Calculated properties

PBEsol + Landauer transport predicts that S interstitial at the asymmetric 70° (10 -6 -4 1)/(8 -6 -2 -9) grain boundary in hcp Ru (position 1 in the MLIP stability order of 76 sites (most stable = 1), coverage of 0.99 solute atoms per nm²) (remark: the same calculation in r2SCAN missed its lab check on pure metals' clean boundaries) has a Δγ_GB (specific resistance change from the clean GB) of 0.032 fΩ m², a Sharvin-corrected specific resistance of 0.795 fΩ m², an average electron reflection coefficient, incident from the (10 -6 -4 1) grain of 52.6 %, an average electron reflection coefficient, incident from the (8 -6 -2 -9) grain of 58.4 % and a Landauer G/A of 0.6985 ×10¹⁵ S/m². LAK + Landauer transport gives C at the Σ3 (112)[1-10] symmetric tilt grain boundary in fcc Rh (interstitial, 5.65 solute atoms per nm²) (remark: the same calculation in r2SCAN missed its lab check on pure metals' clean boundaries; the solute changed the boundary's structure; the functionals differ widely on the added resistance; may not be converged) a Δγ_GB (specific resistance change from the clean GB) of 0.059 fΩ m², a Sharvin-corrected specific resistance of 0.406 fΩ m², a mean reflection coefficient for electrons of 48.7 % and a Landauer G/A of 1.198 ×10¹⁵ S/m². PBEsol + Landauer transport gives the O-doped bcc Mo Σ75 (3 -4 0)/(2 -11 10) 52.2° asymmetric GB (lowest-energy configuration found, 2.69 solute atoms/nm²) (remark: the same calculation in r2SCAN missed its lab check on pure metals' clean boundaries; the solute changed the boundary's structure) a Δγ_GB (specific resistance change from the clean GB) of 0.090 fΩ m², a Sharvin-corrected specific resistance of 0.996 fΩ m², an average electron reflection coefficient, incident from the (3 -4 0) grain of 55.1 %, an average electron reflection coefficient, incident from the (2 -11 10) grain of 54.4 % and a Landauer G/A of 0.5498 ×10¹⁵ S/m². r2SCAN + Landauer transport predicts that the Σ5 (310)[001] symmetric tilt GB in CsCl-type NiAl with Mg on Ni sites (segregant areal density 3.86 nm^-2) (remark: this method missed its lab check on pure metals' clean boundaries; the solute changed the boundary's structure; may not be converged) has a Δγ_GB (specific resistance change from the clean GB) of 0.343 fΩ m², a Sharvin-corrected specific resistance of 0.918 fΩ m², a mean reflection coefficient for electrons of 47.9 % and a Landauer G/A of 0.5217 ×10¹⁵ S/m². LAK + Landauer transport predicts that Ta at the Σ5 (210)[001] symmetric tilt grain boundary of Ir (fcc) (substituted for Ir, areal solute concentration 1.21 atoms/nm²) (remark: the same calculation in r2SCAN missed its lab check on pure metals' clean boundaries; may not be converged) has a Δγ_GB (specific resistance change from the clean GB) of 0.081 fΩ m², a Sharvin-corrected specific resistance of 0.566 fΩ m², a mean reflection coefficient for electrons of 53.3 % and a Landauer G/A of 0.9429 ×10¹⁵ S/m². LAK + Landauer transport gives fcc Cu asymmetric Σ75 grain boundary (3 -4 0)/(2 -11 10) (52.2°) with interstitial O (position 31 in the MLIP stability order of 96 sites (most stable = 1), coverage of 1.04 solute atoms per nm²) (remark: the same calculation in r2SCAN missed its lab check on pure metals' clean boundaries) a Δγ_GB (specific resistance change from the clean GB) of 0.106 fΩ m², a Sharvin-corrected specific resistance of 0.308 fΩ m², a mean reflection coefficient for electrons of 26.4 % and a Landauer G/A of 0.8583 ×10¹⁵ S/m². LAK + Landauer transport predicts that asymmetric coincidence-site-lattice GB in bcc W, Σ = 75, 52.2°, (3 -4 0)/(2 -11 10), with O interstitial (position 1 in the MLIP stability order of 117 sites (most stable = 1), coverage of 0.66 solute atoms per nm²) (remark: the same calculation in r2SCAN missed its lab check on pure metals' clean boundaries) has a Δγ_GB (specific resistance change from the clean GB) of -0.038 fΩ m², a Sharvin-corrected specific resistance of 1.97 fΩ m², an average electron reflection coefficient, incident from the (3 -4 0) grain of 58.3 %, an average electron reflection coefficient, incident from the (2 -11 10) grain of 58.1 % and a Landauer G/A of 0.2960 ×10¹⁵ S/m². LAK + Landauer transport gives Si on the Ru site at the Σ3 (112)[1-10] symmetric tilt grain boundary of CsCl-type RuAl (segregant areal density 2.29 nm^-2) (remark: the same calculation in r2SCAN missed its lab check on pure metals' clean boundaries; may not be converged) a Δγ_GB (specific resistance change from the clean GB) of 0.549 fΩ m², a Sharvin-corrected specific resistance of 1.25 fΩ m², a mean reflection coefficient for electrons of 63.0 % and a Landauer G/A of 0.5054 ×10¹⁵ S/m².